amorphous Ga-Zn oxide (Ga:Zn = 1:1), O atom (bonded to 1 Ga and 2 Zn; 2.54 Å from the defect) at interstitial H (charge -1; as H on metal; nearest metals Zn at 1.6 Å, Zn at 2.2 Å, Zn at 2.4 Å, Zn at 2.8 Å and Ga at 2.8 Å) / LAK on r2SCAN geometries (remark: such values missed their lab check; a learned potential made the glass; usually not the lowest form at this charge; includes a lasting rearrangement of the glass) / C_Q (e²qQ/h) of ¹⁷O: 3.18 MHz
a-Si3N4 with 4.3 NH2/nm² and 4.3 NH/nm², etch step (*N)3Si(NH2) + HF(g) + NH3(g) → (*N)2SiF(NH2) + *NH + NH3(g) (HF breaking the Si-N back bond, with NH3 as the proton's relay), at the Si that starts bonded to N at 1.72, N at 1.75, N at 1.77 and N at 1.77 Å, whose 1.77 Å bond breaks, 1.16 nm² cell / r2SCAN+rVV10 (remark: this method missed its lab check on barriers; a higher saddle may lie on the way; its edge-sharing tetrahedra may be unusually reactive; one patch of a glass that a learned potential made; one site of one small amorphous model; the barrier may be largely the molecule's release from another site; the surface is metastable, as it has a lower form) / activation barrier relative to the adsorbed reactants: 2.29 eV
CH3CHO(ads) on Ni(111) / detailed balance with unit sticking on rev-vdW-DF2 (remark: this method missed its lab check on binding energies) / log10(kd/s⁻¹) for desorption at 200 °C: 9.1 / log10(kd/s⁻¹) for desorption at 300 °C: 10.5 / log10(kd/s⁻¹) for desorption at 400 °C: 11.5
adsorbate-free Al(111) surface, ordered monolayer of the phosphonic acid C6H6F9O3P (R-PO(OH)2 → RPO3H* + ½ H2, R = 1H,1H,2H,2H-perfluorohexyl) / optB88-vdW on rev-vdW-DF2 geometries (remark: not checked against measurements; a thicker slab binds a little more weakly; a small difference, which magnifies errors) / energy change per molecule added on taking the packing density from 2.42 to 2.90 per nm² (negative if energy is released): -3.5 eV / energy change per molecule added on taking the packing density from 2.90 to 3.63 per nm² (negative if energy is released): -4.0 eV
bare Ta(110), ordered monolayer of the phosphonic acid C10H6F17O3P (R-PO(OH)2 → RPO3* + H2, R = 1H,1H,2H,2H-perfluorodecyl), 3.26 molecules per nm², 1 per cell / r2SCAN+rVV10 on rev-vdW-DF2 geometries (remark: this kind of calculation missed its lab check; such changes were mostly too negative) / WF shift vs. uncoated substrate: -1.07 eV
the reaction MoNBr* + H* → MoN* + HBr* on Mo/N-terminated β-Mo2N(001) / optB88-vdW//rev-vdW-DF2 (remark: the same calculation in rev-vdW-DF2 missed its lab check; the path's real top is probably higher; only an estimate, as no saddle converged; the top lies below the separated reactants or products) / activation barrier with respect to the separately adsorbed reactants: 2.56 eV
Al2O3/In0.5Ga0.5As(001) stack (As-terminated substrate), Ga atom (bonded to 3 As at 2.45 to 2.57 Å and 1 S at 2.52 Å; bonded to the added S; 2.6 Å into the In0.5Ga0.5As from the interface) at an As dangling bond (backed by one As, one Ga and one In) with S in place of the As (charge 0; 1.3 Å into the In0.5Ga0.5As from the interface) in a stack / HSE06 ΔSCF (remark: atoms' shifts narrowly missed their lab check; one small model of the interface; the alloy is an ordered stand-in) / Ga 2p core-level shift relative to the mean binding energy inside defect-free In0.5Ga0.5As: 0.19 eV
GaMe3 adsorbed on bare amorphous Al2O3, coverage 0.90 per nm², reacted: split into GaC2H6 (on O) and CH3 (on Al), 1 Ga-C bond opened / RPBE-D3//r2SCAN+rVV10 (remark: not checked against measurements; one small patch, and a learned potential made the glass; other products may be lower) / reactive adsorption energy relative to the gas-phase molecule (negative = exothermic): -2.03 eV
monoclinic Ga2O3, Ga-Ca pair (Ga_{i}–Ca_{Ga}), charge +1, spin 1/2, on the Ga site with 6 O at a mean 2.00 Å, about C1 symmetry, nucleus: Ga with 4 O at 1.86 to 1.93 Å and 1 Ga at 2.47 Å, part of the defect, 2.47 Å from the atom with the most spin / DFT-HSE06 (remark: this charge is never the stable one; the isotropic part lacks core polarization) / principal value of A(⁶⁹Ga) closest to zero: 983 MHz / gallium-69 hyperfine parameter along the principal axis of second-strongest coupling: 990 MHz / largest-magnitude principal value of the ⁶⁹Ga hyperfine tensor: 1136 MHz
amorphous La2Si2O7, reaction Si-O + H2S → Si-SH + H-O of one molecule with one Si-O bond, at one 1.66 Å bond picked as typical, with the attacked Si bonded to 4 O, and the leaving O to 2 Si at an angle of 118° to the bond / transition-state theory on r2SCAN+rVV10 (remark: not checked against measurements; a learned potential made the glass; other bonds change too; the search is unsure in glasses with a metal; the highest of 2 saddles; includes the molecule's move from another atom, where it may react more easily; rough, as the saddle's unstable mode wasn't resolved; a higher saddle may lie on the way; no tunnelling or back reaction) / log10 of the first-order rate constant in s⁻¹ at 400 °C for a molecule adjacent to the bond: 5.0 / log10 of the first-order rate constant in s⁻¹ at 900 °C for a molecule adjacent to the bond: 8.4
Ge, S-B pair (S_{Ge}–B_{Ge}), at the measured lattice, charge 0, spin 1/2, about Cs symmetry, nucleus: Ge with 4 Ge at 2.44 to 2.45 Å, 3.95 Å from the atom with the most spin / DD-PBE0 on HSE06 geometries / spin density integrated over the atom's Voronoi cell: 0.037 electrons
monoclinic ZrO2 in P21/c, Sr on Zr's site, net spin 1 μB at charge +1 and 0 μB at charge 0 / HISS (remark: the same atoms are lower as another defect; such barriers missed their lab check, and real ones can be far lower) / classical activation energy for electron capture at charge +1, from the CC diagram: 1.98 eV / activation barrier for capture of an electron at charge +1, Marcus model: 1.82 eV
a Ga vacancy near the interface of pseudomorphic Al0.5Ga0.5N on GaN(0001), 6.2 Å into the GaN from interface 1, the Ga face, (0001), of GaN against Al0.5Ga0.5N, at a site bonded to 4 N / DFT-r2SCAN (remark: one site in one model; the defect moves or rebonds away from this site; the same calculation in HSE06 missed its lab check) / +3/0 CTL relative to the GaN VBM: 0.11 eV
interstitial H near the interfaces of the Hf0.5Zr0.5O2/SiO2/Si(001) structure, 0.7 Å into the amorphous SiO2 from interface 2, the first interface of SiO2 with Hf0.5Zr0.5O2, bonded to 1 O at charge +1, bonded to 1 Hf + 1 Zr at charge -1 / DFT-r2SCAN (remark: one site in one model; the H stays a proton, with its electrons on the stack's own atoms; its depth differs with its charge; the same calculation in HSE06 missed its lab check) / U_eff = E(q+1) + E(q−1) − 2E(q) at q = 0: -1.96 eV
solid Pt(C8H11O2)2 (C8H11O2 has SMILES CC(=O)C1=C([O-])CCCC1), molecular crystal, space group Pbca, 4 formula units per primitive cell, hypothetical packing copied from the Pd analogue / rev-vdW-DF2 / density: 2.138 g/cm³ / smallest unit cell dimension: 6.664 Å / intermediate lattice parameter: 13.830 Å / longest lattice parameter: 15.956 Å
GaN, vacancy-Mg pair (V_{Ga}–Mg_{Ga}), net spin 2 μB at charge -2 and 1 μB at charge -3 / DFT-HSE06 (remark: the pair isn't bound at some charges; from an extrapolated curve; such barriers missed their lab check, and real ones can be far lower) / classical activation energy for electron capture at charge -2, from the CC diagram: 0.05 eV / ΔEb for hole capture, q = -3 (classical, from potential energy curves along the configuration coordinate): 1.65 eV